AsCa₃Ge in Pm3̄m, no. 221 by GGA-PBEsol → bulk modulus 35 GPa
B1 CaO, (001)-plane biaxial strain: +3.6% by GGA-PBEsol → electron effective mass 0.57 m_e [observed: unstrained CaO (phase not stated): electron mass = 0.68 m_e (700 to 800 K, polaron, Hall mobility)]
Al₂N₃Sc in P3m1, no. 156, lattice fixed to that of GaAl₂N₃ by GGA-PBEsol → mean distance to the nearest neighbour 1.870 Å, mean distance from the Sc site to its 4 nearest neighbours 1.993 Å
GaGeHSr in P3m1, no. 156, (0001)-plane biaxial strain: +2% by GGA-PBEsol → bulk modulus 45 GPa
B2 TiRu in Pm-3m by r²SCAN → resistivity at 300 K 5 μΩ cm
AlGaP₂ in P4̄m2, no. 115 by GGA-PBEsol → shear modulus (Hill average) 49.14 GPa, Young's modulus (Hill average) 123.8 GPa, highest zone-centre vibration of the computed cell 433.6 cm⁻¹, energy of mixing from GaP and AlP in the F-43m structure 4.163 meV/atom, Poisson's ratio (Hill average) 0.260, longitudinal speed of sound in a polycrystal 6.831 km/s
brucite H₂MgO₂ in P3̄m1, no. 164 by PBE+D3(BJ) → lattice constant a 3.153 Å, lattice constant c 4.584 Å, density 2.454 g/cm³, mean distance to the nearest neighbour 1.191 Å, shortest distance from O to its first shell of neighbours 0.965 Å, longest distance from O to its first shell of neighbours 0.965 Å [observed: a = 3.14 Å (brucite), density = 2.4 g/cm³ (brucite)]
V2AlC MAX phase in P63/mmc, at 12 GPa by LDA → density of states within about 0.2 eV of the Fermi level 0.501 states/eV per atom